Computed values

Rb2MgMnF6 (P4/mmm) | r2SCAN+U | energy of formation -3.30 eV/atom
Ir2Si (Fm-3m) | PBE | energy of formation -0.47 eV/atom
RbScOsO6 (P312) | r²SCAN | energy of formation -1.92 eV/atom
CuFe2CrS5 (P21/c) | r²SCAN | energy of formation -0.65 eV/atom
Rb3Pt2Ag (Ibam) | r2SCAN+rVV10 | energy of formation 0.30 eV/atom
NaIrB (P63/mmc) | r²SCAN | energy of formation -0.18 eV/atom
Mg3SbN (P63/mmc) | r²SCAN | energy of formation -0.71 eV/atom
MnFeIr4 (P4/mmm) | r²SCAN | energy of formation -0.18 eV/atom
HfNiGa (P-62m) | PBE | energy of formation -0.63 eV/atom
PbSnS2 (R-3m) | HSEsol | energy of formation -0.47 eV/atom
CaTh2Br6 (C2/m) | r2SCAN+rVV10 | energy of formation -1.66 eV/atom
Ti2N2IF (C2/c) | r2SCAN+rVV10 | energy of formation -1.97 eV/atom